1. hydroxylated anatase TiO2 (001) facet with 4.7 singly coordinated OH groups per nm², C atom (bonded to 3 H and C) of intact adsorbed BuNH2, surface coverage 0.78 nm⁻²: HSE06 ΔSCF on r²SCAN+rVV10 geometries (remark: the real surface's full reconstruction is left out; at best metastable, as a reacted form is lower) BE(C 1s) relative to E_vac of the surface prior to adsorption (single-line experimental calibration) 290.27 eV
2. α-cristobalite SiO2(101) with 4.9 single silanols per nm², C atom (in C7H9MgO3; bonded to H, O and 2 C) of the adsorbed product of the step O-Mg(EtCp)* + O3 → O-Mg(EtCpO3)* (earlier: Mg(EtCp)2 binds at O-H and loses EtCp as EtCpH), coverage 0.61 per nm²: PBEsol ΔSCF on r²SCAN+rVV10 geometries (remark: its lab check passed, but had no case like this; the product may have lower forms) BE(C 1s) relative to E_vac of the surface prior to adsorption (single-line experimental calibration) 291.25 eV
3. clean silicon (111) surface with its 2×2 adatom–rest-atom reconstruction, C atom (in CH3; bonded to 3 H, and to Si of the surface) of reacted GaMe3 (split into C2H6Ga (on Si) and CH3 (on Si)), surface coverage 0.65 nm⁻²: r²SCAN ΔSCF on r²SCAN+rVV10 geometries (remark: its lab check passed, but had no case like this; the real surface's full reconstruction is left out; other products may be lower) BE(C 1s) relative to E_vac of the surface prior to adsorption (single-line experimental calibration) 288.89 eV
4. NiSi(010) (clean surface, Pnma indexing, b = shortest axis), C atom (bonded to H, 2 C and Ru; one of 4 alike) of intact adsorbed Ru(EtCp)2, surface coverage 0.44 nm⁻²: PBEsol ΔSCF on r²SCAN+rVV10 geometries (remark: its lab check passed, but had no case like this; the thin slab distorts; the surface is metastable, as it has a lower form; partly dissociated, with a bond stretched by over 18%) C 1s core-level binding energy (CLBE, Fermi-level reference, aligned to one measured peak) 284.77 eV
5. clean Si0.5Ge0.5(100)-p(2×2) with buckled dimers, C atom (bonded to H, 2 C and Ru; one of 5 alike) of intact adsorbed Ru(EtCp)2, surface coverage 0.82 nm⁻²: r²SCAN ΔSCF on r²SCAN+rVV10 geometries (remark: its lab check passed, but had no case like this; one random arrangement of the alloy; partly dissociated, with a bond stretched by over 18%) BE(C 1s) relative to E_vac of the surface prior to adsorption (single-line experimental calibration) 289.90 eV
6. adsorbate-free W(110), C atom (in C2H6Al; bonded to 3 H and Al) of the adsorbed product of the step AlHMe2 → AlMe2* + H*, surface coverage 0.88 nm⁻²: r²SCAN ΔSCF on r²SCAN+rVV10 geometries (remark: its lab check passed, but had no case like this; the product may have lower forms) C 1s core-level binding energy (CLBE, Fermi-level reference, aligned to one measured peak) 283.14 eV
7. clean (-111)-oriented monoclinic HfO2 surface, C atom (bonded to H, C and S; one of 2 alike) of intact adsorbed thiophene, surface coverage 0.76 nm⁻²: PBEsol ΔSCF on r²SCAN+rVV10 geometries (remark: its lab check passed, but had no case like this) BE(C 1s) relative to E_vac of the surface prior to adsorption (single-line experimental calibration) 290.41 eV
8. adsorbate-free Cu(111), C atom (bonded to 3 H and N; one of 6 alike) of intact adsorbed As(NMe2)3, surface coverage 1.14 nm⁻²: PBEsol ΔSCF on r²SCAN+rVV10 geometries (remark: its lab check passed, but had no case like this; the hole is probably overscreened in this small cell) C 1s core-level binding energy (CLBE, Fermi-level reference, aligned to one measured peak) 285.65 eV